With ωB97M-V//r2SCAN+rVV10, we obtain for the reaction Zr* + 4 F* + 2 Si(CH3)3(OCH3)(g) → Zr vacancy + ZrF2(OCH3)2(g) + 2 SiF(CH3)3(g) at a top Zr atom (originally bonded to 6 F; already out on the surface, 6.4 Å from its lattice site) on m-ZrO₂(1̄11) fluorinated to 18.0 F per nm² (in a rebuilt form of the surface, 1.33 nm² cell) (remark: r2SCAN+rVV10 missed its lab check on which materials etch; the surface has many rebuilt forms, and lower ones may exist; the surface is metastable, as it has a lower form) an energy of the overall reaction per atom removed of 2.29 eV.

With HSE06, we obtain for near-interfacial O_i defect in an a-HfO₂/a-Al₂O₃ stack (0.3 Å into the amorphous Al2O3 from interface 2, bonded to 2 Al + 1 Hf at charge 0, bonded to 2 Al + 1 Hf at charge -2) (remark: one site in one model; shallow levels aren't counted; includes a wider rearrangement of the stack; the defect moves or rebonds away from this site) a stable charge state q at E_F = E_V (amorphous HfO₂) of 0.00 e and a q(E_F = E_CBM), a-HfO₂ of -2 e.

Calculations on W on the Hf site adjacent to La on the Hf site in baddeleyite-type HfO₂ (in its lowest form at each charge) with HSE06 (remark: the supercell may bias an open shell's anisotropy; not checked against measurements) yield a minimum principal component of the elastic dipole tensor for q = 0 (positive = expansive) of 7.7 eV, a second-largest principal component of the elastic dipole tensor for charge state 0 (positive if the defect expands the lattice) of 13.3 eV and a largest principal value of the elastic dipole tensor in charge state 0 (positive for lattice expansion) of 16.0 eV.

With PBEsol on HSE06 geometries, we obtain for Hf on Al's site next to interstitial H in α-Al2O3 in R-3c (charge -1, spin 1/2, about C1 symmetry, nucleus: O with 3 Al at 1.81 to 1.91 Å and 1 Hf at 2.09 Å, 2.09 Å from the atom with the most spin) (remark: the sign means little, as η is near 1) a ¹⁷O C_Q of 2.45 MHz.

Calculations on a Na interstitial defect in diamond (C) (charge -1, no free-carrier scattering) with HSE06 (partly with r2SCAN force constants) + T-matrix and Boltzmann transport (remark: the same calculation in r2SCAN missed its lab check on dopants that give free carriers; rough, as it's largely extrapolated to long waves; from a small supercell, whose images affect the defect strongly) yield a lattice thermal conductivity κ_L (300 K, 1e21 defects/cm³) of 208 W m⁻¹ K⁻¹.

With PBE0-D4//rev-vdW-DF2, we obtain for solid Cr(C8H11)2 (C8H11 has SMILES CC1(C)C=C[CH-]C=C1) (molecular crystal, space group P212121, 4 formula units per primitive cell) (remark: the same calculation in rev-vdW-DF2 missed its lab check on differences between like compounds) a sublimation energy excluding zero-point and thermal contributions of 80.7 kJ/mol, a sublimation enthalpy at 298 K from the static energy with a −2RT correction of 75.7 kJ/mol and a ΔE_disp (D4 part of the static sublimation energy) of 93.9 kJ/mol.

With r2SCAN+rVV10, we obtain for Cd-doped wurtzite ZnO with Cd on 25% of cation sites ((0001) film at -2% biaxial strain, one quasi-random Zn36Cd12O48 cell, uniform polarization reversal through the layered hexagonal structure) a volume per cation at the transition state of 21.20 Å³, a c/a at the transition state of 1.422 and a calculated band gap (at the transition state) of 0.69 eV.

With r2SCAN+rVV10 on rescaled rev-vdW-DF2 geometries, we obtain for atomic phosphorus adsorbed on the silicon-terminated (021) surface of ZrSi₂ (axes c < a < b, 1.6 P atoms/nm², most stable site) (remark: the same calculation in rev-vdW-DF2 missed its lab check on pure metals) an adsorption energy for PH₃(g) + * → P* + 3/2 H₂(g) (negative if exothermic) of -1.46 eV.

Calculations on an N dangling bond (two Si back-bonds) carrying added F in the interface region of Si₃N₄ on polar GaN (5.4 Å into the amorphous Si3N4 from interface 1, the Ga face, (0001), of GaN against Si3N4) with HSE06 (remark: one site in one model; the passivant doesn't stay bonded at the defect; the defect moves or rebonds away from this site) yield a net spin polarization N↑ − N↓ in charge state -1 of 1 μB, a length of the shortest bond formed by the F atom, with Si, charge state -1 of 1.597 Å, an IAO charge of the F atom, charge state -1 of -0.53 e and a largest atomic Hirshfeld spin population, on N, charge state -1 of 0.64 μB.

With HSE06, we obtain for La on the Hf site in hafnon (HfSiO₄) (net spin 1 μB at charge 0 and 0 μB at charge -1) (remark: such values missed their lab check) a relaxation energy in charge state 0, from the equilibrium geometry of charge state -1 of 0.63 eV, a S (q = 0, from the q = -1 geometry) of 16, a ħΩ (charge 0, 0/-1 configuration coordinate) of 26 meV and a ħΩ (charge -1, 0/-1 configuration coordinate) of 30 meV.

Calculations on O vacancy near the amorphous Y₂O₃/amorphous SiO₂ interface (5.3 Å into the amorphous Y2O3 from interface 1, at a site bonded to 3 Y) with HISS (remark: one site in one model; a lower structure may be missing; the same calculation in HSE06 missed its lab check) yield an effective U for charge state +1 of 0.59 eV.

Calculations on cubic beryllium telluride (BeTe) in F4̄3m (in shear on (111) along [11-2], other stresses relaxed) with r²SCAN yield a normal strain ε_n across the shear plane at γ = 42% of 0.2 % and a normal strain ε_n across the shear plane at γ = 45.5% of 0.6 %.

Calculations on atomic B on the stepped Rh(211) surface (1.4 B atoms/nm², most stable site) with RPBE on rescaled rev-vdW-DF2 geometries (remark: the same calculation in rev-vdW-DF2 missed its lab check on pure metals) yield an adsorption energy for BH₃(g) + * → B* + 3/2 H₂(g) (negative if exothermic) of -1.89 eV.

Calculations on B trapped at a vacancy of Al in Ni2Al3 in P-3m1 (the lowest of the inequivalent Al sites, B next to 6 Ni and 6 Al, including the vacancy's formation, B taken from B2H6 with release of H2, removed Al referred to the pure element) with PBEsol on rescaled r2SCAN geometries (remark: not checked against measurements) yield a solution energy E_sol excluding zero-point energy of 2.01 eV and an energy of dissolution (r2SCAN ZPVE included) of 1.62 eV.

Calculations on an O atom (in C8H21HfO4; bonded to C and Hf; O-C 1.41 Å, O-Hf 1.94 Å; one of 2 alike) of reacted Hf(OEt)4 (turned into C8H21HfO4 (with H from the slab, on Ru)) on Ru(0001), with a full layer of H in fcc hollows (coverage 0.63 per nm²) with r2SCAN+rVV10 (remark: other products may be lower) yield a Δz above the uppermost heavy atom of the adsorbate-free surface of 3.8 Å.

Calculations on Y on Ga's site in zinc-blende GaP in F-43m (in its lowest form at each charge) with r²SCAN (remark: not checked against measurements) yield a one third of the trace of the isotropic elastic dipole tensor, Tr(P)/3, in the 0 charge state (positive if the defect expands the lattice) of 10.9 eV.

Calculations on the reaction Si-N + CH3OH → Si-OCH3 + H-N of one molecule with one Si-N bond in amorphous SiBCN with 8 at.% H (Si₂₈B₂₄N₅₄C₈H₁₀ model) (at one 1.84 Å bond picked for a low transition state and for a low product, with the attacked Si bonded to 4 N, and the leaving N to 3 Si at angles of 108° and 129° to the bond) with r2SCAN+rVV10 (remark: the glass is a bond-switching model; this glass's gap and easiest reactions may be those of defects) yield a zero-point contribution to the precursor-state energy (referenced to the gas-phase molecule and pristine glass) of 0.08 eV, a zero-point energy (ZPE) contribution to the transition state energy, referenced to the isolated molecule and the empty glass of 0.04 eV and a ZPE-corrected minus uncorrected reaction energy (both measured from the free gas and the empty glass) of 0.10 eV.

With RPBE//rev-vdW-DF2, we obtain for Cl loss from MoO₂Cl₂* to give MoO₂Cl* and Cl* on the Si-terminated (110) facet of Mo₃Si already carrying 14.8 H adatoms per nm² (1.35 nm² cell) (remark: the layer rearranges into a higher form than its reference, and a lower one may exist; an adsorbed state may be short-lived) an intrinsic activation energy of the surface step, from the adsorbed reactant of 0.31 eV.

With RPBE on rescaled r2SCAN geometries, we obtain for a single Cl atom inserted into amorphous Ru₇₀Ta₃₀ (mean over cells, most stable site half filled in equilibrium with ideal Cl2 gas) (remark: not checked against measurements; a most stable site has a host atom moved to another place, and a lower one may have been missed; a learned potential made the glass) a log10 gas pressure (bar, 25 °C) of 55.6, a log10 gas pressure (bar, 100 °C) of 46.3 and a log10 gas pressure (bar, 400 °C) of 29.7.

With r2SCAN+rVV10 on rescaled rev-vdW-DF2 geometries, we obtain for atomic B on the Si-terminated hexagonal MoSi2(10-11) surface (1.4 B atoms/nm², most stable site) (remark: the same calculation in rev-vdW-DF2 missed its lab check on pure metals) an adsorption energy for BH₃(g) + * → B* + 3/2 H₂(g) (negative if exothermic) of -0.92 eV.

Calculations on an O vacancy defect adjacent to Al on the Ga site in monoclinic Ga₂O₃ (on the Ga site with 6 O neighbours at a mean 2.00 Å and the O site with 3 Ga neighbours at a mean 1.87 Å, net spin 1 μB at charge +1 and 0 μB at charge 0, in a metastable form at charge +1) with HSE06 + one-dimensional multiphonon theory (remark: one charge is never the lowest (negative U); the pair isn't bound at some charges; the host also self-traps holes; such values missed their lab check badly, and real capture can be far faster) yield a direct multiphonon-emission cross section for valence-band hole capture at 300 K, q = 0 of 1.1e-16 cm², a direct multiphonon-emission cross section for valence-band hole capture at 150 K, q = 0 of 6.7e-17 cm², a direct multiphonon-emission cross section for valence-band hole capture at 450 K, q = 0 of 1.8e-16 cm², a C_p (300 K, direct multiphonon capture, defect charge q = 0 before capture) of 6.4e-10 cm³/s and an E_a of the hole-capture cross-section σ_p(T) around 300 K (initial charge state q = 0) of 0.03 eV.

Calculations on substitutional Be in c-Si (charge -1, spin 1/2, about Cs symmetry, nucleus: Si with 4 Si at 2.36 to 2.37 Å, 3.91 Å from the atom with the most spin, mean of 2 alike) with DD-PBE0 on HSE06 geometries (remark: probably depends on the cell's size) yield a Voronoi spin population of the atom of 0.024 electrons.

With DD-PBE0 on HSE06 geometries, we obtain for a Si vacancy defect adjacent to Sn on the Ge site in zinc blende Si₀.₅Ge₀.₅ (an ordered alloy, charge -1, spin 1/2, about Cs symmetry, nucleus: Si with 4 Ge at 2.40 to 2.46 Å, 4.54 Å from the atom with the most spin) (remark: sensitive to the k-mesh; the isotropic part lacks core polarization) an isotropic ²⁹Si hyperfine parameter A_iso of 3.22 MHz and an anisotropic ²⁹Si hyperfine constant b (A∥ = a + 2b) of 0.68 MHz.

Calculations on Cl on O's site next to Nb on Zr's site in monoclinic ZrO2 in P21/c (charge +1, spin 1/2, on the O site with 3 Zr at a mean 2.09 Å, about C1 symmetry, nucleus: Nb with 6 O at 2.03 to 2.20 Å and 1 Cl at 2.37 Å, part of the defect and with the most spin) with DD-PBE0 on HSE06 geometries (remark: transition-metal guests' couplings missed their lab check; the orbital term is left out, and may be large) yield a dipolar ⁹³Nb hyperfine coupling T (A∥ = A_iso + 2T) of -82.0 MHz.